Si(110) covered with hydrogen except at the reacting site, loss peak (mostly the Si-H stretch of SiH bonded to three Si) in the infrared difference spectrum (after less before, reacting groups only, field normal to the surface, 20 cm-1 line width) of the step Ga(CH3)3(g) → Ga(CH3)2* + CH3* (at two bonded surface atoms (bare Si and bare Si)), simulation cell of 1.3 nm² by r2SCAN+rVV10 (remark: not checked against measurements; the product may have lower forms) -> equivalent single-line IR intensity of the bleach (peak-height basis, per cell) 14 km/mol
α-cristobalite SiO2(101) with a single-silanol density of 4.9 nm⁻², loss peak (mostly the antisymmetric deformation of CH3 bonded to Si) in the infrared difference spectrum (after less before, reacting groups only, field normal to the surface, 20 cm-1 line width) of the step O-SiMe3* + SiH2Cl2 → O-SiH2Cl* + SiMe3Cl (earlier: SiMe3(NMe2) binds at O-H and loses NMe2 as HNMe2), simulation cell of 1.6 nm² by r2SCAN+rVV10 (remark: not checked against measurements; the product may have lower forms) -> equivalent single-line IR intensity of the bleach (peak-height basis, per cell) 6.3 km/mol